Within GGA-PBEsol, Mg1 Pb1 S1 Se1 [P-4m2, No. 115] (remark: doubtful) is found to have a relative permittivity ε_r (electronic contribution, averaged over directions) of 6.540 and a zero-frequency electronic refractive index (directional average) of 2.557.
Mo1 N1 V1 [P4/nmm, No. 129] was studied in PBEsol+DMFT, where its largest screened d-shell local moment in the paramagnetic phase equals 0.183 μB, its max. d-shell μ_inst equals 1.759 μB and its mass enhancement factor equals 1.255.
Within r²SCAN, Ni2 P1 [Fm-3m, No. 225] is found to have a ΔH_f of -0.54 eV per atom. In the lab, Ni2 P1 (P-62m) shows a formation enthalpy of -44 kcal/mol (298 K).
Ba1 I6 K2 Sn1 [R3, No. 146] was studied in r2SCAN+SOC, where its ΔH_f equals -1.56 eV per atom.
Within LDA, Cd3 Mg1 S2 Se2 [Pm, No. 6] is found to have a cell volume per atom of 25.5 A^3/atom.
Pd4ZnCuAl2 [Cmmm] was studied in GGA-PBEsol, where its electronic DOS in a window of about ±0.4 eV centered on the Fermi energy equals 0.313 states/eV per atom, its isotropic shear modulus μ (Hill approximation) equals 63.02 GPa, its VRH-averaged elastic modulus E equals 169.0 GPa, its highest zone-center phonon frequency of the computed cell equals 296.6 cm-1, its mixing energy relative to Pd2CuAl and Pd2ZnAl in the I4/mmm structure equals 1.795 meV/atom and its isotropic Poisson ratio (VRH) equals 0.341.
La3 Lu1 Na4 O4 [I4mm, No. 107] was studied in r²SCAN, where its cell volume per atom equals 27.9 A^3/atom.
AlB2 [P6/mmm] was studied in LDA, where its electronic DOS in a window of about ±0.4 eV centered on the Fermi energy equals 0.126 states/eV per atom.
Cu1 Ni4 Zr1 [F-43m, No. 216] was studied in HSE, where its electronic DOS in a window of about ±0.2 eV centered on the Fermi energy equals 0.383 states/eV per atom.
Within PET-OMat-S (machine-learned potential), As2 Ca2 Cd1 Mg1 Sb2 Sr2 [Cm, No. 8] is found to have an isotropic shear modulus μ (Hill approximation) of 22.29 GPa, a VRH-averaged elastic modulus E of 55.48 GPa, a highest zone-center phonon frequency of the computed cell of 252.7 cm-1, a mixing energy relative to SrCaMgAsSb and SrCaCdAsSb in the Cmc21 structure of 0.362 meV/atom, an isotropic Poisson ratio (VRH) of 0.244 and a polycrystalline longitudinal sound velocity of 3.892 km s⁻¹.
Within r²SCAN, Al1 Na1 O4 Zr1 [I-4, No. 82] is found to have a lowest Γ-point phonon frequency excluding acoustic modes (imaginary reported as negative) of 134.8 cm-1.
Fe1 O6 Sr2 Y1 [Fm-3m, No. 225] was studied in HSEsol (remark: not the ground state), where its cell volume per atom equals 12.5 A^3/atom.
InHgBi2P2 [Pm] (on the lattice of InHgBi2As2) was studied in SOGGA, where its electronic DOS in a window of about ±0.2 eV centered on the Fermi energy equals 0.427 states/eV per atom.
Hg1 Mg4 Se2 Te3 [Imm2, No. 44] was studied in GGA-PBEsol, where its bulk modulus equals 41 GPa.
Ag2 Au1 O6 Pd3 [P2/m, No. 10] was studied in GGA-PBEsol, where its cell volume per atom equals 13.5 A^3/atom.
Ga1 In3 Sb4 [P-43m, No. 215] was studied in PET-MAD-S 1.6 (machine-learned potential) (remark: without LO-TO splitting), where its highest Γ-point phonon frequency equals 193 cm-1.
Within MS2, Li1 Pt1 Sn1 Y1 [F-43m, No. 216] is found to have a conduction-band effective mass of 1.07 m_0.
Within GGA-PBEsol, Li2 Se5 Sr2 Th1 [C2/m, No. 12] is found to have a v_t (polycrystal) of 2.114 km s⁻¹ and a Debye temperature from elastic constants of 238.3 K.
Within LDA, Br6 K1 Pb1 Tl1 [P312, No. 149] is found to have a cell volume per atom of 34.4 A^3/atom.
Al2 Ga1 N4 Sc1 [P3m1, No. 156] ([0001] axis strained uniaxially by -1%) was studied in PET-OMat-S (machine-learned potential), where its isotropic average of the lattice thermal conductivity tensor at 300 K equals 68.78 W/m·K, its 300 K lattice thermal conductivity (LTC) transverse to the c axis equals 86.54 W/m·K, its κ_L along the c axis at 300 K equals 33.27 W/m·K and its mean κ_lat of the monoisotopic crystal at T = 300 K equals 70.28 W/m·K.
Ag1 Au1 Sn1 [P4/nmm, No. 129] was studied in LDA, where its electronic DOS in a window of about ±0.2 eV centered on the Fermi energy equals 0.342 states/eV per atom.
Within LDA, w-BN [P63mc, No. 186] (+2.25% shear deformation between [1-100] and [11-20]) is found to have a lowest Γ-point phonon frequency excluding acoustic modes (imaginary reported as negative) of 476.8 cm-1.
CsGeSbI6 [P312] was studied in PBE0, where its computed E_gap equals 3.73 eV.
Al1 Ga1 S2 Se1 [Cm, No. 8] (biaxially strained by +1% in the (100) plane) was studied in HSE12, where its computed E_gap equals 3.28 eV.